With HSE06, we obtain for an O vacancy with added H and F near the interface of nitrided SiO2 on the polar faces of 4H-SiC (depth 0.9 Å in the nitrided amorphous SiO<sub>2</sub> from interface 1 with the Si-face (0001) 4H-SiC) (remark: one site in one model; not checked against measurements) a binding energy (positive if bound) w.r.t. free H and F atoms, total charge +2 before and after of 8.94 eV, a binding energy (positive if bound) w.r.t. free H and F atoms, total charge +1 before and after of 7.80 eV, a binding energy (positive if bound) w.r.t. free H and F atoms, total charge 0 before and after of 8.21 eV, a binding energy (positive if bound) relative to a free H atom and a free F atom (Fermi level at the VBM of 4H-SiC) of 8.94 eV, a binding energy (positive if bound) relative to a free H atom and a free F atom (Fermi level at mid-gap of 4H-SiC) of 8.21 eV and a binding energy (positive if bound) relative to a free H atom and a free F atom (Fermi level at the CBM of 4H-SiC) of 8.21 eV.